DFT results

a search for surface states (r2SCAN) run on Ba4Ta2O9 (P321) finished: theoretical extent of occupied surface states into the band gap = 0.22 eV
a search for surface states (r2SCAN) run on Sn3Ba2O8 (C2/m, #12) finished: theoretical extent of occupied surface states into the band gap = 0.00 eV
a search for surface states (r2SCAN) run on Nb2Ba4O9 (P63/m, #176) (remark: may differ on a face or cut of like energy) finished: theoretical extent of occupied surface states into the band gap = 0.01 eV